Within AM05, a Bi atom occupying a Te lattice site in Sn₂S₃Te (P3m1) (1-in-4 replacement) is found to have a density of states N(E) averaged over approximately EF ± 0.4 eV of 0.280 states/eV per atom.
Within PBEsol, a Nb atom occupying a Hf lattice site in hafnium titanium nitride (HfTiN₂) (P4/mmm) (1-in-8 replacement) is found to have a density of states N(E) averaged over approximately EF ± 0.4 eV of 0.383 states/eV per atom.
Within WC, a neutral Au-site vacancy in intermetallic YAuSn (P6₃mc) (periodic cell with 36 atoms) is found to have a density of states N(E) averaged over approximately EF ± 0.4 eV of 0.196 states/eV per atom.
Within PBEsol, a Ga atom occupying a Ge lattice site (site 2 of 4) in Ge₃C (P4̄m2) (4.17% Ga substitution) is found to have a density of states N(E) averaged over approximately EF ± 0.4 eV of 0.111 states/eV per atom.
Within r2SCAN, La₆In₂CO (P4/mmm) is found to have a density of states N(E) averaged over approximately EF ± 0.4 eV of 0.552 states/eV per atom.
Within LAK, a Si atom occupying a Ge lattice site (3-fold site) in chromium germanide (Cr₃Ge₂) (P6̄m2) (1-in-12 replacement) is found to have a density of states N(E) averaged over approximately EF ± 0.4 eV of 0.669 states/eV per atom.
Within optB88-vdW, titanium tantalum silicide (TiTaSi₄) (F222) is found to have a density of states N(E) averaged over approximately EF ± 0.4 eV of 0.277 states/eV per atom.
Zn substituting for Si in Zr3Mo3Si2 (R32) (under -2% of biaxial strain in the (0001) plane ({111} on the underlying cubic axes), 25% Zn) was studied in PBEsol, where its density of states N(E) averaged over approximately EF ± 0.4 eV equals 0.981 states/eV per atom.
Within PBE, a B atom occupying a C lattice site in Si₂CGe (R3m) (1-in-7 replacement) is found to have a density of states N(E) averaged over approximately EF ± 0.4 eV of 0.173 states/eV per atom.
A Ge atom occupying a Si lattice site (9-fold site) in barium magnesium silicide (BaMg₄Si₃) (P4/mmm) (8.33% Ge substitution) was studied in r2SCAN, where its density of states N(E) averaged over approximately EF ± 0.4 eV equals 0.124 states/eV per atom.
H substituting for N (next to 3 Hf and 3 Zr) in HfZr2CN2 (P3m1) (1 in 8) was studied in PBEsol, where its density of states N(E) averaged over approximately EF ± 0.4 eV equals 0.288 states/eV per atom.
Within PBEsol, B27 TiSi is found to have a density of states N(E) averaged over approximately EF ± 0.4 eV of 0.413 states/eV per atom.
Within r²SCAN+rVV10, tungsten molybdenum silicide (W₃MoSi₈) (P2/m) is found to have a density of states N(E) averaged over approximately EF ± 0.4 eV of 0.098 states/eV per atom.
A neutral Ta-site vacancy (site 2 of 2) in tantalum tungsten molybdenum phosphide (Ta₂WMoP₄) (Amm2) (periodic cell with 24 atoms) was studied in PW91, where its density of states N(E) averaged over approximately EF ± 0.4 eV equals 0.373 states/eV per atom.
Ta₂GeSi₃ (C2) was studied in PBE, where its density of states N(E) averaged over approximately EF ± 0.4 eV equals 0.314 states/eV per atom.
A neutral H interstitial defect in Ta (Im3̄m) (periodic cell with 32 atoms) was studied in PBE, where its density of states N(E) averaged over approximately EF ± 0.4 eV equals 1.243 states/eV per atom.
A Nb atom occupying a Mo lattice site in intermetallic WMo (Cmmm) (25% Nb substitution) was studied in rSCAN, where its density of states N(E) averaged over approximately EF ± 0.4 eV equals 0.460 states/eV per atom.
Within TPSS, TiSn₃S₄Te₂Se₂ (C2/m) is found to have a density of states N(E) averaged over approximately EF ± 0.4 eV of 0.317 states/eV per atom.
A neutral Ti interstitial in ZrTiBr₃Cl₃ (P31m) (periodic cell with 24 atoms) was studied in PBE+D3(BJ), where its density of states N(E) averaged over approximately EF ± 0.4 eV equals 0.499 states/eV per atom, its electron spin polarization in an energy window around EF equals 62.26 %, its total spin moment ms of the cell equals 5.451 Bohr magnetons and its maximum atom-resolved spin moment equals 1.600 Bohr magnetons.
Within WC, intermetallic InGa₂Bi₃ (P3m1) is found to have a density of states N(E) averaged over approximately EF ± 0.4 eV of 0.167 states/eV per atom.
Ga₄NAs₃ (Cm) was studied in rSCAN, where its density of states N(E) averaged over approximately EF ± 0.4 eV equals 0.051 states/eV per atom.
Within revTPSS, B2 RuAl is found to have a density of states N(E) averaged over approximately EF ± 0.4 eV of 0.749 states/eV per atom.
Within PBE, a Mn atom occupying a Fe lattice site in B2 CoFe (1-in-16 replacement) (remark: doubtful) is found to have a density of states N(E) averaged over approximately EF ± 0.4 eV of 0.590 states/eV per atom and an electron spin polarization in an energy window around EF of -46.28 %.
Within PBE, a neutral Ta vacancy in TaSi2 (Fddd) (36-atom cell) is found to have a density of states N(E) averaged over approximately EF ± 0.4 eV of 0.313 states/eV per atom.
Within PBEsol, a neutral Sb-site vacancy in strontium platinum antimonide (SrPtSb) (P6̄m2) ((0001) biaxial strain ε = +0.75% (indexed on the ordered crystal's axes), 24 atoms per cell) is found to have a density of states N(E) averaged over approximately EF ± 0.4 eV of 0.533 states/eV per atom.
Within PBE, CaGa2GeTe (P63mc) is found to have a density of states N(E) averaged over approximately EF ± 0.4 eV of 0.097 states/eV per atom.
A Pb atom occupying an Ag lattice site in intermetallic Ta₂AgAl₅ (P4/mmm) (1-in-4 replacement) was studied in r2SCAN, where its density of states N(E) averaged over approximately EF ± 0.4 eV equals 0.369 states/eV per atom.
Within PBEsol, HfZr3Nb4N8 (P-6m2) is found to have a density of states N(E) averaged over approximately EF ± 0.4 eV of 0.371 states/eV per atom and an energy of mixing ΔE_mix (reference states: HfNbN₂ and ZrNbN₂, both in space group P6̄m2) of 0.071 meV atom⁻¹.
Within PBE, a neutral Ti vacancy (site 2 of 2) in ZrTiN2 (C2/m) (24-atom cell) is found to have a density of states N(E) averaged over approximately EF ± 0.4 eV of 0.335 states/eV per atom.
A neutral Ta-site vacancy in hafnium tantalum telluride (HfTaTe₄) (P3̄m1) (periodic cell with 24 atoms) was studied in PBE, where its density of states N(E) averaged over approximately EF ± 0.4 eV equals 0.452 states/eV per atom.
An In atom occupying a Ge lattice site (site 4 of 5) in Ge₅Si₂C (P3m1) (5% In substitution) was studied in PBEsol, where its density of states N(E) averaged over approximately EF ± 0.4 eV equals 0.137 states/eV per atom.
Within r2SCAN, a neutral Bi vacancy in KBi2 (Fd-3m) (24-atom cell) (remark: doubtful: the k-mesh, or the interpolation on it, may be too coarse) is found to have a density of states N(E) averaged over approximately EF ± 0.4 eV of 0.270 states/eV per atom.